DFT results

Crystal & Symmetry & System & Functional & Result \\
\hline
Mo$_2$NiPt & Pmm2 & - & r²SCAN+SOC & calculated band gap 0.0 eV \\
C$_{13}$H$_{10}$N$_4$Te$_5$ & C2 & ε$_{biax}$ = -0.75% in the (010) plane & r²SCAN+D3(BJ) & hole eff. mass (directional harmonic avg.) 1.246 mₑ \\
CuAgMgSiSe$_2$Te$_2$ & C2 & - & PET-OMat-S (machine-learned potential) & compression modulus 47 GPa \\
V$_2$MoSeTe$_5$ & Cm & - & rVV10 & magnetic moment 0.2 μB/atom \\